Compound; System; Functional; Remark; O 1s core-electron binding energy shift (ΔCEBE), zeroed at the interior average of the amorphous HfO2 film without the defect [eV]
HfO2/Si(001); "O atom (bonded to 3 Hf at 2.03 to 2.11 Å; 2.6 Å from the defect's centre; 5.2 Å into the amorphous HfO2 from the interface) at an O vacancy (charge 0; 4.2 Å into the amorphous HfO2 from the interface) in a stack"; r2SCAN ΔSCF on HSE06 geometries; "atoms' shifts narrowly missed their lab check; one small model of the interface"; 0.31